Computed values

Q: What does PET-OMAD-S (machine-learned potential) give for trigonal ReSSe [P$\bar{3}$m1, trigonal] (remark: doubtful: it includes the strain energy of another functional's geometry)?
A: The E$_{f}$ is -0.23 eV atom⁻¹.

Task: estimate the GGA-PBEsol result for hexagonal MgGdGa [P$\bar{6}$2m, hexagonal].
Answer: lattice parameter a 7.249 Å, unit cell dimension c 4.419 Å, theoretical density 6.224 g cm⁻³, mean nearest-neighbour (NN) spacing 2.896 Å and shortest interatomic distance d$_{min}$ 2.797 Å